{"compound": "ordered W0.5Mo0.5O3", "space_group": "Amm2", "system": "(001)-plane biaxial strain: +2%", "method": "DFT-PBEsol", "remark": "without LO-TO splitting", "highest zone-center phonon frequency [cm⁻¹]": 907}